crystal, theory, remark, result
"amorphous Ge–As–Se (37 at.% Ge, 23 at.% As and 40 at.% Se)", r2SCAN+rVV10, a learned potential made the glass, harmonic cV at 500 K 0.323 J g⁻¹ K⁻¹; harmonic cV at 600 K 0.325 J g⁻¹ K⁻¹
"amorphous Si0.818N0.182:H (34 at.% H, 2.168 g/cc)", r2SCAN+rVV10, a learned potential made the glass, harmonic cV at 500 K 1.08 J g⁻¹ K⁻¹; harmonic cV at 600 K 1.15 J g⁻¹ K⁻¹
"amorphous Ge–Se–S (9 at.% Ge, 83 at.% Se and 8 at.% S)", r2SCAN+rVV10, a learned potential made the glass, harmonic cV at 500 K 0.327 J g⁻¹ K⁻¹; harmonic cV at 600 K 0.329 J g⁻¹ K⁻¹
amorphous HfMgLaOx (Hf:Mg:La = 85:10:5), r2SCAN+rVV10, a learned potential made the glass, harmonic cV at 100 K 0.120 J g⁻¹ K⁻¹; harmonic cV at 150 K 0.179 J g⁻¹ K⁻¹; harmonic cV at 200 K 0.226 J g⁻¹ K⁻¹; harmonic cV at 250 K 0.260 J g⁻¹ K⁻¹; harmonic cV at 300 K 0.286 J g⁻¹ K⁻¹; harmonic cV at 400 K 0.318 J g⁻¹ K⁻¹
"amorphous Al-Y-O-N (cation ratio Al:Y = 50:50, N/(N+O) = 0.29)", r2SCAN+rVV10, a learned potential made the glass, harmonic cV at 100 K 0.200 J g⁻¹ K⁻¹; harmonic cV at 150 K 0.314 J g⁻¹ K⁻¹; harmonic cV at 200 K 0.406 J g⁻¹ K⁻¹; harmonic cV at 250 K 0.477 J g⁻¹ K⁻¹; harmonic cV at 300 K 0.531 J g⁻¹ K⁻¹; harmonic cV at 400 K 0.602 J g⁻¹ K⁻¹
"amorphous Sb–Te–Se (18 at.% Sb, 31 at.% Te and 51 at.% Se)", r2SCAN+rVV10, a learned potential made the glass, harmonic cV at 500 K 0.242 J g⁻¹ K⁻¹; harmonic cV at 600 K 0.243 J g⁻¹ K⁻¹
amorphous Zr0.75Al0.13Si0.12Ox, r2SCAN+rVV10, a learned potential made the glass, harmonic cV at 100 K 0.183 J g⁻¹ K⁻¹; harmonic cV at 150 K 0.293 J g⁻¹ K⁻¹; harmonic cV at 200 K 0.382 J g⁻¹ K⁻¹; harmonic cV at 250 K 0.448 J g⁻¹ K⁻¹; harmonic cV at 300 K 0.498 J g⁻¹ K⁻¹; harmonic cV at 400 K 0.563 J g⁻¹ K⁻¹
"Ni–Ta–P glass (76 at.% Ni, 10 at.% Ta and 14 at.% P)", r²SCAN, a learned potential made the glass, harmonic cV at 100 K 0.201 J g⁻¹ K⁻¹; harmonic cV at 150 K 0.269 J g⁻¹ K⁻¹; harmonic cV at 200 K 0.306 J g⁻¹ K⁻¹; harmonic cV at 250 K 0.326 J g⁻¹ K⁻¹; harmonic cV at 300 K 0.339 J g⁻¹ K⁻¹; harmonic cV at 400 K 0.353 J g⁻¹ K⁻¹
amorphous Hf65Ta35 oxide, r2SCAN+rVV10, a learned potential made the glass, harmonic cV at 100 K 0.118 J g⁻¹ K⁻¹; harmonic cV at 150 K 0.174 J g⁻¹ K⁻¹; harmonic cV at 200 K 0.218 J g⁻¹ K⁻¹; harmonic cV at 250 K 0.251 J g⁻¹ K⁻¹; harmonic cV at 300 K 0.276 J g⁻¹ K⁻¹; harmonic cV at 400 K 0.309 J g⁻¹ K⁻¹
amorphous Al73Hf27 oxynitride with 47% N, r2SCAN+rVV10, a learned potential made the glass, harmonic cV at 500 K 0.559 J g⁻¹ K⁻¹; harmonic cV at 600 K 0.586 J g⁻¹ K⁻¹
"amorphous In–Ge–Se (17 at.% In, 23 at.% Ge and 60 at.% Se)", r2SCAN+rVV10, a learned potential made the glass, harmonic cV at 100 K 0.212 J g⁻¹ K⁻¹; harmonic cV at 150 K 0.251 J g⁻¹ K⁻¹; harmonic cV at 200 K 0.269 J g⁻¹ K⁻¹; harmonic cV at 250 K 0.279 J g⁻¹ K⁻¹; harmonic cV at 300 K 0.285 J g⁻¹ K⁻¹; harmonic cV at 400 K 0.290 J g⁻¹ K⁻¹
amorphous Ge13S49Se27Te11, r2SCAN+rVV10, a learned potential made the glass, harmonic cV at 100 K 0.250 J g⁻¹ K⁻¹; harmonic cV at 150 K 0.308 J g⁻¹ K⁻¹; harmonic cV at 200 K 0.342 J g⁻¹ K⁻¹; harmonic cV at 250 K 0.363 J g⁻¹ K⁻¹; harmonic cV at 300 K 0.376 J g⁻¹ K⁻¹; harmonic cV at 400 K 0.391 J g⁻¹ K⁻¹
amorphous HfWOx (Hf:W = 83:17), r2SCAN+rVV10, a learned potential made the glass, harmonic cV at 500 K 0.327 J g⁻¹ K⁻¹; harmonic cV at 600 K 0.339 J g⁻¹ K⁻¹
amorphous Ta59Al18Zr18Ba5 oxide, r2SCAN+rVV10, a learned potential made the glass, harmonic cV at 100 K 0.143 J g⁻¹ K⁻¹; harmonic cV at 150 K 0.212 J g⁻¹ K⁻¹; harmonic cV at 200 K 0.267 J g⁻¹ K⁻¹; harmonic cV at 250 K 0.309 J g⁻¹ K⁻¹; harmonic cV at 300 K 0.340 J g⁻¹ K⁻¹; harmonic cV at 400 K 0.383 J g⁻¹ K⁻¹
amorphous TiWZrOx (Ti:W:Zr = 85:8:7), r2SCAN+rVV10, a learned potential made the glass, harmonic cV at 500 K 0.707 J g⁻¹ K⁻¹; harmonic cV at 600 K 0.735 J g⁻¹ K⁻¹
"Co–Ta–Hf glass (71 at.% Co, 20 at.% Ta and 9 at.% Hf)", r²SCAN, a learned potential made the glass, harmonic cV at 500 K 0.258 J g⁻¹ K⁻¹; harmonic cV at 600 K 0.260 J g⁻¹ K⁻¹
amorphous Si0.61Ca0.39Ox, r2SCAN+rVV10, a learned potential made the glass, harmonic cV at 500 K 0.917 J g⁻¹ K⁻¹; harmonic cV at 600 K 0.965 J g⁻¹ K⁻¹
amorphous Si0.48Al0.32B0.2Ox, r2SCAN+rVV10, a learned potential made the glass, harmonic cV at 100 K 0.273 J g⁻¹ K⁻¹; harmonic cV at 150 K 0.431 J g⁻¹ K⁻¹; harmonic cV at 200 K 0.566 J g⁻¹ K⁻¹; harmonic cV at 250 K 0.680 J g⁻¹ K⁻¹; harmonic cV at 300 K 0.776 J g⁻¹ K⁻¹; harmonic cV at 400 K 0.922 J g⁻¹ K⁻¹
"amorphous Si–As–Se (29 at.% Si, 38 at.% As and 33 at.% Se)", r2SCAN+rVV10, a learned potential made the glass, harmonic cV at 100 K 0.223 J g⁻¹ K⁻¹; harmonic cV at 150 K 0.284 J g⁻¹ K⁻¹; harmonic cV at 200 K 0.321 J g⁻¹ K⁻¹; harmonic cV at 250 K 0.343 J g⁻¹ K⁻¹; harmonic cV at 300 K 0.358 J g⁻¹ K⁻¹; harmonic cV at 400 K 0.374 J g⁻¹ K⁻¹
amorphous Si55La36Mg9 oxide, r2SCAN+rVV10, a learned potential made the glass, harmonic cV at 100 K 0.209 J g⁻¹ K⁻¹; harmonic cV at 150 K 0.306 J g⁻¹ K⁻¹; harmonic cV at 200 K 0.382 J g⁻¹ K⁻¹; harmonic cV at 250 K 0.442 J g⁻¹ K⁻¹; harmonic cV at 300 K 0.489 J g⁻¹ K⁻¹; harmonic cV at 400 K 0.558 J g⁻¹ K⁻¹
amorphous Co54Zr20Fe19B7, r²SCAN, a learned potential made the glass, harmonic cV at 500 K 0.392 J g⁻¹ K⁻¹; harmonic cV at 600 K 0.396 J g⁻¹ K⁻¹
amorphous Co78P16Fe6, r²SCAN, a learned potential made the glass, harmonic cV at 100 K 0.235 J g⁻¹ K⁻¹; harmonic cV at 150 K 0.324 J g⁻¹ K⁻¹; harmonic cV at 200 K 0.372 J g⁻¹ K⁻¹; harmonic cV at 250 K 0.399 J g⁻¹ K⁻¹; harmonic cV at 300 K 0.416 J g⁻¹ K⁻¹; harmonic cV at 400 K 0.434 J g⁻¹ K⁻¹
"amorphous Ge–Sb–Se (38 at.% Ge, 19 at.% Sb and 43 at.% Se)", r2SCAN+rVV10, a learned potential made the glass, harmonic cV at 500 K 0.290 J g⁻¹ K⁻¹; harmonic cV at 600 K 0.291 J g⁻¹ K⁻¹
amorphous In10S71Se19, r2SCAN+rVV10, a learned potential made the glass, harmonic cV at 100 K 0.292 J g⁻¹ K⁻¹; harmonic cV at 150 K 0.365 J g⁻¹ K⁻¹; harmonic cV at 200 K 0.410 J g⁻¹ K⁻¹; harmonic cV at 250 K 0.438 J g⁻¹ K⁻¹; harmonic cV at 300 K 0.456 J g⁻¹ K⁻¹; harmonic cV at 400 K 0.476 J g⁻¹ K⁻¹